Computed values

formula & case & functional & remark & onset of the O K-edge absorption (where the cross-section reaches 0.25 Mb) [eV] & centroid of the O K-edge absorption (over 528 to 548 eV) [eV] & peak energy of the O K-edge absorption (1st of 3 peaks) [eV] & peak energy of the O K-edge absorption (2nd of 3 peaks) [eV] & peak energy of the O K-edge absorption (3rd of 3 peaks) [eV] \\
\hline
amorphous InGaZnO4 of low density (4.75 g/cm³) & O atom (of a hydroxyl; neighbours Zn at 2.05 Å (which has 4 O), In at 2.10 Å (5 O), Zn at 2.10 Å (4 O); H at 1.042 Å; 1.04 Å from the defect) at interstitial H (charge +1; as a hydroxyl; nearest metals Zn at 2.5 Å, In at 2.6 Å, Ga at 2.6 Å, Zn at 2.6 Å and Zn at 2.8 Å), 1 eV broadening, energy scale calibrated to ZnO's measured peak & r²SCAN with a full core hole & such values missed their lab check; a learned potential made the glass; includes a lasting rearrangement of the glass & 532.82 & 539.60 & 535.5 & 537.4 & 539.9 \\